First-principles data

compound & symmetry & functional & bulk modulus K [GPa] \\
\hline
TiSiC$_2$ & P3m1 & PET-MAD-S 1.6 (machine-learned potential) & 182 \\